Simulation summary

Compound  Symmetry  Theory  Result
Mn₂K₃Br₂F₅  I4/mmm, #139  r2SCAN+U  cell volume per atom 19 Å^3/atom
MnHgCu₂Se₄  I-42m, #121  DFT (r2SCAN)  copper site moment -0.25 μ_B; manganese site moment 3.85 μ_B; selenium site moment -0.12 μ_B